DFT results

Compound, Space group, Case, Theory, Result
PbZrO2Br2, "P4mm, No. 99", -, PBE+rVV10L, electron effective mass 1.28 m_e
Ge3Si2C3, "P3m1, No. 156", -, rev-vdW-DF2, formation energy 0.26 eV/atom
CdZnTe2, "R3m, No. 160", -, PBE, lowest optical phonon at the zone centre (negative if imaginary) 32.97 cm⁻¹
TiTe2, -, "nanosheet, isotropic in-plane strain of +3.6%", PBE, "density of states within about 0.2 eV of the Fermi level 0.411 states/eV per atom; energy relative to the unstrained cell 16.68 meV/atom; mean in-plane stress, positive in tension 1.774 N/m"